{"compound": "Ra2ZrSnO6", "space_group": "Fm-3m", "method": "r2SCAN + SOC", "spin splitting of the valence band [meV]": 0.00, "linear spin-splitting coefficient for holes [eV Å]": 0.00, "conduction band spin-splitting energy [meV]": 0.00, "spin-splitting strength α in the conduction band [eV Å]": 0.00}
{"compound": "In2Te2S", "space_group": "Imm2", "method": "r2SCAN+rVV10 shifted to the HSE06 gap", "refractive index in the long-wavelength limit": 2.80, "optical permittivity ε_opt": 7.85, "refractive index at 589 nm": 3.30, "long-wavelength birefringence": 0.146, "birefringence at a wavelength of 589 nm": 0.144, "threshold energy for direct absorption of 1 per micrometer [eV]": 1.88}
{"compound": "TlBi3O4Br2", "space_group": "Amm2", "method": "r2SCAN", "electron occupation of the 6s subshell per thallium atom": 1.9, "thallium 6s band centre (filled states only, valence band top at zero) [eV]": -2.99, "electron occupation of the 6p subshell per thallium atom": 0.7, "thallium 6p band centre (filled states only, valence band top at zero) [eV]": -2.74, "electron occupation of the 6s subshell per bismuth atom": 1.7, "bismuth 6s band centre (filled states only, valence band top at zero) [eV]": -8.96}
{"compound": "Ba2SnS4", "space_group": "P2_1/m", "method": "r2SCAN+rVV10 shifted to the HSE06 gap", "threshold energy for direct absorption of 1 per micrometer [eV]": 3.22, "calculated absorption threshold measured from the band-gap energy [eV]": 0.05, "threshold energy for direct absorption of 10 per micrometer [eV]": 3.94, "α at 589 nm (direct transitions only) [per μm]": 0.00, "limiting efficiency of a 0.5-micrometre-thick solar cell based on the direct absorption spectrum [%]": 2.5}